formula  case  theory  remark  result
Mg at the coincidence interface of Ru(0001) with bcc Ta(110)  one solute atom per 0.76 nm², matched at 6:5 surface cells, rotated by 19.5°, Ta strained by 0.2% and -1.8%  DFT-PBEsol  not checked against measurements; an idealized interface, with no sites tried inside the Ta  ΔE_seg for the most stable segregation site, bulk Ru substitutional reference (negative = attractive) -0.35 eV
Hf solute at the (112̄2)[11̄00] symmetrical tilt grain boundary in hcp Ru  on the Ru site under the strongest compression, 1 solute/0.95 nm²  DFT-r2SCAN  this method missed its lab check  dopant or impurity segregation energy, bulk Ru substitutional site as zero (negative if trapped) -0.02 eV
Mg at the coincidence interface of Ru(0001) with N-terminated TiN(111)  substituting for Ru 0.8 Å from the interface plane, one solute atom per 1.01 nm², matched at 16:13 surface cells, rotated by 13.9°, TiN strained by 0.3% and 0.3%  DFT-r2SCAN  not checked against measurements; an idealized interface, with no sites tried inside the TiN  dopant or impurity segregation energy, bulk Ru substitutional site as zero (negative if trapped) -2.14 eV